DFT results

At the r²SCAN+rVV10 level, a neutral Al atom on Ge's site in Cl-covered Ge(001)-2×1 (1.28 nm² cell) shows an average Al–host bond length in the topmost atomic layer of 2.53 Å, an average aluminum–host bond length (aluminum in the second atomic layer) of 2.48 Å, an average Al bond length to host neighbours, layer 3 (between dimer rows) of 2.47 Å, a mean Al–host bond length at a layer-3 site under a dimer row of 2.46 Å, a ⟨d(Al–host)⟩, layer 4, between dimer rows of 2.47 Å and a ⟨d(Al–host)⟩, layer 4, under a dimer row of 2.44 Å.